Computed values

Sn2InCuSiN4 (space group P21/c); r²SCAN+rVV10; theoretical density 6.26 g cm⁻³; energy above the lowest-energy combination of other phases 102 meV/atom; energy of cohesion 4.48 eV per atom